Task: estimate the r2SCAN result for LaAgZn3 [Cmcm].
Answer: permittivity at 633 nm (ε1) -6.2 and permittivity at 633 nm (ε2) 14

Q: What does r2SCAN give for orthorhombic AuSc2N [Cmcm, No. 63]?
A: The permittivity at 633 nm (ε1) is 5.3 and the permittivity at 633 nm (ε2) is 9.0.

Q: What does r2SCAN give for MoNiIr2 [I4/mmm]?
A: The permittivity at 633 nm (ε1) is 7.9 and the permittivity at 633 nm (ε2) is 37.

Q: What does r2SCAN give for LiZr3In4 [P4/mmm]?
A: The permittivity at 633 nm (ε1) is 3.5 and the permittivity at 633 nm (ε2) is 20.

Q: What does r2SCAN give for tetragonal AgPt6Ta [P4/mmm, No. 123]?
A: The permittivity at 633 nm (ε1) is 9.0 and the permittivity at 633 nm (ε2) is 39.

Task: estimate the r2SCAN result for rhombohedral Rh3La2Ca2 [R-3m, No. 166].
Answer: permittivity at 633 nm (ε1) -4.6 and permittivity at 633 nm (ε2) 16

Q: What does r2SCAN give for tetragonal PtRhRu2 [P4mm, No. 99]?
A: The permittivity at 633 nm (ε1) is -33 and the permittivity at 633 nm (ε2) is 38.

Task: estimate the r2SCAN result for monoclinic Au9Pd3La [C2/m, No. 12].
Answer: permittivity at 633 nm (ε1) -2.4 and permittivity at 633 nm (ε2) 19

Q: What does r2SCAN give for tetragonal Ir6NbHf [P4/mmm, No. 123]?
A: The permittivity at 633 nm (ε1) is 18 and the permittivity at 633 nm (ε2) is 25.

Task: estimate the r2SCAN result for tetragonal SnTaSc [P4/nmm, No. 129].
Answer: permittivity at 633 nm (ε1) 1.5 and permittivity at 633 nm (ε2) 23

Task: estimate the r2SCAN result for tetragonal Al4AuNi5 [P4/mmm, No. 123].
Answer: permittivity at 633 nm (ε1) -5.0 and permittivity at 633 nm (ε2) 11

Q: What does r2SCAN give for monoclinic Pt5Sc [C2/m, No. 12]?
A: The permittivity at 633 nm (ε1) is -2.8 and the permittivity at 633 nm (ε2) is 24.

Q: What does r2SCAN+U give for tetragonal ReFeBa2O6 [I4/mmm, No. 139]?
A: The permittivity at 633 nm (ε1) is 4.0 and the permittivity at 633 nm (ε2) is 0.28.

Task: estimate the r2SCAN+rVV10 result for monoclinic Al2RbBr8 [C2/m, No. 12].
Answer: permittivity at 633 nm (ε1) 2.0 and permittivity at 633 nm (ε2) 0.09

Task: estimate the r2SCAN result for orthorhombic Mn2TeSe2 [Immm, No. 71].
Answer: permittivity at 633 nm (ε1) 2.6 and permittivity at 633 nm (ε2) 12

Task: estimate the r2SCAN result for tetragonal ZnPdCa2 [P4/mmm, No. 123].
Answer: permittivity at 633 nm (ε1) -10 and permittivity at 633 nm (ε2) 8.2

Q: What does r2SCAN give for cubic GaCuNiCo [F-43m, No. 216]?
A: The permittivity at 633 nm (ε1) is -11 and the permittivity at 633 nm (ε2) is 15.

Q: What does r2SCAN+rVV10 give for RbSrSnSe3 [Cmcm]?
A: The permittivity at 633 nm (ε1) is 4.3 and the permittivity at 633 nm (ε2) is 0.52.

Q: What does r2SCAN give for orthorhombic RhNb5Ta6 [Immm, No. 71]?
A: The permittivity at 633 nm (ε1) is -7.2 and the permittivity at 633 nm (ε2) is 21.

Q: What does r2SCAN give for tetragonal InZn4Ni5 [P4/mmm, No. 123]?
A: The permittivity at 633 nm (ε1) is -5.7 and the permittivity at 633 nm (ε2) is 12.

Q: What does r2SCAN give for LaYZnAl [F-43m]?
A: The permittivity at 633 nm (ε1) is 0.93 and the permittivity at 633 nm (ε2) is 23.

Q: What does r2SCAN give for orthorhombic Cr2B [Pnma, No. 62]?
A: The permittivity at 633 nm (ε1) is 6.4 and the permittivity at 633 nm (ε2) is 25.

Task: estimate the r2SCAN+rVV10 result for rhombohedral PdNiBa2 [R3m, No. 160].
Answer: permittivity at 633 nm (ε1) 1.7 and permittivity at 633 nm (ε2) 13

Q: What does r2SCAN give for tetragonal Ta4BP [P4/mcc, No. 124]?
A: The permittivity at 633 nm (ε1) is 2.4 and the permittivity at 633 nm (ε2) is 25.

Q: What does r2SCAN give for orthorhombic Ga5Ir6Hf [Immm, No. 71]?
A: The permittivity at 633 nm (ε1) is 4.8 and the permittivity at 633 nm (ε2) is 16.

Task: estimate the r2SCAN result for Ti3MnCo2 [P4/mmm].
Answer: permittivity at 633 nm (ε1) 14 and permittivity at 633 nm (ε2) 26

Task: estimate the r2SCAN result for tetragonal Zn4Au3PdBa2 [P-4m2, No. 115].
Answer: permittivity at 633 nm (ε1) -9.4 and permittivity at 633 nm (ε2) 13

Task: estimate the r2SCAN result for La2Pt8Sb [Amm2].
Answer: permittivity at 633 nm (ε1) -4.9 and permittivity at 633 nm (ε2) 20

Task: estimate the r2SCAN result for orthorhombic NbAs [Cmcm, No. 63].
Answer: permittivity at 633 nm (ε1) 5.4 and permittivity at 633 nm (ε2) 22

Task: estimate the r2SCAN result for hexagonal Fe5Th [P6/mmm, No. 191].
Answer: permittivity at 633 nm (ε1) -0.86 and permittivity at 633 nm (ε2) 26

Q: What does r2SCAN give for cubic Nb3MgSr4O12 [Im-3m, No. 229]?
A: The permittivity at 633 nm (ε1) is 3.3 and the permittivity at 633 nm (ε2) is 0.24.

Q: What does r2SCAN give for orthorhombic V2TaB [Cmcm, No. 63]?
A: The permittivity at 633 nm (ε1) is 4.2 and the permittivity at 633 nm (ε2) is 25.